Simulation summary

PET-MAD-S 1.6 (machine-learned potential) gives Mg2B in P-3m1 (remark: without LO-TO splitting) a top optical phonon of 650 cm-1.
DFT (PBEsol) gives CoPt7 in Fm-3m a bulk modulus of 278 GPa.
DFT (PBEsol) predicts that Y6BiAs2S3 in P-1 has a density of states within about 0.4 eV of the Fermi level of 0.339 states/eV per atom.
r²SCAN+D3(BJ) gives BiAs2SbSe2Te4 in Pm an energy of formation of -0.09 eV/atom.
HSEsol predicts that an Ir atom occupying a Mg lattice site (IrMg) (4-fold site) in Mg2SiO4 in Cmc21 (1 of 12 replaced) has a calculated widest gap near the Fermi level of 3.131 eV, a calculated gap between filled and empty levels of 3.131 eV, a net spin moment of the cell of 1 μB and a largest spin moment on one atom of 0.578 μB. As measured, undoped Mg2SiO4 (forsterite, Pnma) has a band gap of 8.4 eV (single crystal).
HSE06+D3 gives an isolated sheet of NaTaOCl4 in C2/m (1L) an ionization energy of 8.87 eV.
HSEsol gives a (11-20)-oriented surface of CoNi3 in P-6m2 (7.4 Å slab) a calculated band gap of 0.00 eV.
TM gives a neutral Pd vacancy (VPd) (12-fold site) in CaYPd8B2 in P-31m (simulation box of 36 atoms) a density of states within about 0.4 eV of the Fermi level of 0.322 states/eV per atom.
HSE06 hybrid DFT gives LaC8 in P6/mmm an energy of formation of -0.11 eV/atom.
HSE06 hybrid DFT gives Cr substituting for Cu in stannite Cu2HgSnSe4 in I-42m (1 in 8) (remark: doubtful: the moment doesn't fit the electron count, so bands are partly filled on this k-mesh) a calculated gap between filled and empty levels of 0.000 eV, a net spin moment of the cell of 4.75 μB and a largest spin moment on one atom of 3.988 μB.
PET-OMat-S (machine-learned potential) predicts that a (010)-oriented surface of Ba2Au2Sn in Immm (9.6 Å slab) has a surface energy of 0.39 J/m2.
HSE06 hybrid DFT gives a (11-20)-oriented surface of ZrCuSn in P63mc (4.4 Å slab) a density of states within about 0.2 eV of the Fermi level of 0.487 states/eV per atom.
HSE06 hybrid DFT gives a (010)-oriented surface of Sc4STe5 in C2/m (7.8 Å slab) an electron affinity of 4.29 eV.
HSE06 hybrid DFT gives a neutral Ge vacancy (VGe) (site 2 of 2) in ZrGe5N8 in I-4 (simulation box of 28 atoms) (remark: doubtful: the cell, or its vacuum, may be too small for this result) a calculated widest gap near the Fermi level of 1.903 eV, a calculated gap between filled and empty levels of 1.903 eV, a net spin moment of the cell of 2 μB and a largest spin moment on one atom of 0.647 μB.
PET-MAD-S 1.6 (machine-learned potential) gives CdSnS2 in P63mc a volume of 26.5 Å³/atom.
HSE06 hybrid DFT predicts that Ba3Au2In7 in C2/m has a density of states within about 0.4 eV of the Fermi level of 0.395 states/eV per atom.
DFT (PBEsol) predicts that AcBr2I in Cmcm has a volume of 32.9 Å³/atom.
HSE12 predicts that an isolated sheet of TaSn2SSe5 in Cm (2-layer slab) has a density of states within about 0.2 eV of the Fermi level of 0.138 states/eV per atom.
r2SCAN meta-GGA gives Ti5GaSi2 in I4/mcm a density of states within about 0.4 eV of the Fermi level of 1.040 states/eV per atom.
SOGGA gives a (11-20)-oriented surface of RbNiInCl6 in P312 (6.3 Å slab) a largest spin moment on one atom of 1.457 μB.
PET-MAD-S 1.6 (machine-learned potential) gives Ba4SnGeP4 in P21 a transverse speed of sound in a polycrystal of 2.130 km/s and an elastic Debye temperature of 224.6 K.
HSE06 hybrid DFT gives a (001)-oriented surface of FeCr2S4 in C2/m (15.3 Å slab) (remark: doubtful: the result may have an error that comes from the set-up or the analysis) a work function of 5.60 eV.
r2SCAN meta-GGA predicts that Co8PdPtNi4 in Pm has an energy of formation of 0.04 eV/atom.
PET-OMat-S (machine-learned potential) predicts that Zn2MgCdS3Se in Pm has a shear modulus (Hill average) of 23.56 GPa, a Young's modulus (Hill average) of 62.18 GPa, a highest zone-centre vibration of the computed cell of 343.2 cm⁻¹, an energy of mixing from Zn2Cd2S3Se and Zn2Mg2S3Se in the Pmm2 structure of -0.128 meV/atom, a Poisson's ratio (Hill average) of 0.319 and a longitudinal speed of sound in a polycrystal of 4.732 km/s.
mBEEF gives Pd substituting for Ni in ErNi4Cd in F-43m (1 in 16) (remark: doubtful: it includes the strain energy of another functional's geometry) a substitution energy of -0.49 eV.
PET-OMat-S (machine-learned potential) predicts that YRuSn2 in Cmcm has a lowest optical phonon at the zone centre (negative if imaginary) of 72.58 cm⁻¹.
DFT (PBEsol) predicts that HfTiNi2GaBi in Fdd2 has a volume of 17.2 Å³/atom.
r2SCAN meta-GGA predicts that Ta2MoCo9 in P-3m1 has a volume of 11.5 Å³/atom.
HSE06 hybrid DFT gives a (100)-oriented surface of Gd2S3-type Sc2O3 in Pnma (5.6 Å slab) an ionization energy of 7.69 eV.
vdW-DF3-opt2 predicts that neutral Ti on the Si site (TiSi) (3-fold site) in ScCoTiSi2 in C2/m (simulation box of 30 atoms) has a density of states within about 0.4 eV of the Fermi level of 0.720 states/eV per atom.
HSE06 hybrid DFT gives Fe substituting for Ti in C54 TiSi2 in Fddd (1 in 12) a density of states within about 0.4 eV of the Fermi level of 0.246 states/eV per atom.
SCAN+rVV10 predicts that a neutral Sn vacancy (VSn) in Pt9InSn2 in P4/mmm (24-atom host supercell, chemical potentials taken from the elemental phases) (remark: doubtful: it includes the strain energy of another functional's geometry) has a defect formation energy of 2.95 eV.